Calculations on AlAg$_{2}$Li in #221 with PET-MAD-S 1.6 (machine-learned potential) yield a Voigt–Reuss–Hill shear modulus of 33.34 GPa, a polycrystalline Young's modulus (Hill) of 86.68 GPa, a Γ-point frequency of the computational cell's topmost phonon branch of 381.6 cm^-1, a relative energy E$_{rel}$ (reference: Fm-3m ordering) of 47.27 meV/atom and a VRH Poisson's ratio of 0.300.